Simulation summary

r2SCAN with HSE06 band edges predicts that ZrC on In2AsP(110) (remark: this method failed a lab check: a barrier's change between two contacts on one III–V crystal; this method failed a lab check: a barrier's change between two nitrides or other such compounds on Si or Ge) has an electron barrier of -0.276 eV and a hole barrier of 1.03 eV.
HSE06 + SOC gives the In$_x$Ga$_{1-x}$As (x = 0.5625)/In$_{0.25}$Al$_{0.75}$As$_{0.8125}$Sb$_{0.1875}$ interface, strained to InP (001) an electron barrier from the first layer into the second of 0.877 eV, a hole barrier from the first layer into the second of 0.173 eV, a calculated first layer's gap of 0.601 eV and a calculated second layer's gap of 1.65 eV.